First-principles data

Bi4GeS7(010) surface [Cm] (terminated by Bi4GeS7 over Bi4GeS7) was studied in r2SCAN+rVV10, where its surface energy equals 0.53 J/m2.

Ba2P7Cl(010) surface [P21/m] (terminated by a half-occupied layer of P over P, Ba2P3Cl, P, 2 P and P) was studied in r2SCAN+rVV10, where its surface energy equals 0.44 J/m2.

Within DFT-r2SCAN, CeOs4B4(110) surface [P42/n] (terminated by a half-occupied layer of Ce over B) is found to have a surface energy of 2.41 J/m2.

Within r2SCAN+rVV10, AgInTeSe(11-20) surface [R3m] (terminated by AgInTeSe over AgInTeSe) is found to have a surface energy of 0.23 J/m2.

Within DFT-r2SCAN, Ti3C2O(10-1) surface [C2/m] (terminated by Ti3C2O over Ti3C2O) is found to have a surface energy of 1.69 J/m2.

RhZn5(011) surface [Immm] (terminated by a half-occupied layer of Zn over Zn and Zn) was studied in DFT-r2SCAN, where its surface energy equals 1.14 J/m2.

CrTa2Se6(40-1) surface [C2/m] (terminated by Se over Ta) was studied in r2SCAN+rVV10, where its surface energy equals 0.33 J/m2.

Sc5Ge4(001) surface [Pnma] (terminated by a half-occupied layer of Sc over 2 Ge) was studied in DFT-r2SCAN, where its surface energy equals 1.45 J/m2.

The (101) surface of TmCo2B2C [I4/mmm] (ending in half a plane of Tm over Co) was studied in DFT-r2SCAN, where its surface energy equals 2.45 J/m2.

Within DFT-r2SCAN, the (001) surface of SrLuCuSe3 [Cmcm] (ending in half a plane of SrCuSe over Se) is found to have a surface energy of 0.61 J/m2.

Within DFT-r2SCAN, LaCO(001) surface [C2/m] (terminated by O over La) is found to have a surface energy of 0.91 J/m2.

CaCo2P2(001) surface [I4/mmm] (terminated by a half-occupied layer of Ca over P) was studied in DFT-r2SCAN, where its surface energy equals 1.07 J/m2.

The (0001) surface of SrCu2Si [R-3m] (ending in half a plane of Sr over Cu) was studied in DFT-r2SCAN, where its surface energy equals 0.91 J/m2.

Within DFT-r2SCAN, L12 YIn3(111) surface (terminated by YIn3 over YIn3) is found to have a surface energy of 0.68 J/m2.

Within r2SCAN+rVV10, Ba3MoN3(0001) surface [P63/m] (terminated by Ba3MoN3 over Ba3MoN3) is found to have a surface energy of 0.68 J/m2.

Within DFT-r2SCAN, LaAsO3(11-1) surface [P21/m] (terminated by O over AsO) is found to have a surface energy of 0.46 J/m2.

LaFe2P2(001) surface [I4/mmm] (terminated by a half-occupied layer of La over P) was studied in DFT-r2SCAN, where its surface energy equals 1.15 J/m2.

Within DFT-r2SCAN, the (100) surface of LaAu2GaSn [P4/nmm] (ending in LaAu2GaSn over LaAu2GaSn) is found to have a surface energy of 1.03 J/m2.

TbRhIn(10-10) surface [P-62m] (terminated by Tb over Rh) was studied in DFT-r2SCAN, where its surface energy equals 1.33 J/m2.

Ru2FeSn(110) surface [Fm-3m] (terminated by Ru2FeSn over Ru2FeSn) was studied in DFT-r2SCAN, where its surface energy equals 2.02 J/m2.

Within DFT-r2SCAN, Mo3NiB3(130) surface [Cmcm] (terminated by 2 B over Mo2B) is found to have a surface energy of 3.04 J/m2.

Zr3GaC(010) surface [Cmcm] (terminated by a half-occupied layer of Ga over 2 Zr) was studied in DFT-r2SCAN, where its surface energy equals 1.90 J/m2.

Within DFT-r2SCAN, Y2PtSn(10-1) surface [P21/m] (terminated by Sn over Y) is found to have a surface energy of 1.19 J/m2.

Within DFT-r2SCAN, HfNb8(310) surface [C2/m] (terminated by HfNb8 over HfNb8) is found to have a surface energy of 2.14 J/m2.